Simulation summary

We ran r²SCAN on a (10-10)-oriented ScWC2 surface [P63/mmc] and found that its specific surface energy is 2.07 J/m2.

When a (100)-oriented Ti7NbN8 surface [Fm-3m] is calculated with r²SCAN, the specific surface energy is 1.49 J/m2.

We ran r²SCAN on the (221) surface of Ta3Cu [Pm-3n] and found that its specific surface energy is 2.44 J/m2.

We ran r²SCAN on a (111)-oriented Cu3Sn2Si3P6 surface [I-43m] (remark: may be polar) and found that its specific surface energy is 0.96 J/m2.

When a (201)-oriented NbRuB surface [Pmma] is calculated with r²SCAN, the specific surface energy is 2.99 J/m2.

When a (201)-oriented Pb2SnGeTe4 surface [Cm] is calculated with r2SCAN+rVV10, the specific surface energy is 0.39 J/m2.

We ran r²SCAN on the (103) surface of FeCoPt [I4mm] and found that its specific surface energy is 2.05 J/m2.

When a (21-31)-oriented WC-type VN surface is calculated with r²SCAN, the specific surface energy is 3.51 J/m2.

When a (101)-oriented BaSbTe3 surface [P212121] is calculated with r²SCAN, the specific surface energy is 0.34 J/m2.

When the (10-11) surface of LuGa3 [P63/mmc] is calculated with r²SCAN, the specific surface energy is 1.06 J/m2.

When a (311)-oriented double perovskite Cs2InSbCl6 surface is calculated with r2SCAN+rVV10, the specific surface energy is 0.19 J/m2.

We ran r²SCAN on a (310)-oriented Sn3As3P surface [I213] (remark: perhaps lowered by a distortion) and found that its specific surface energy is 0.59 J/m2.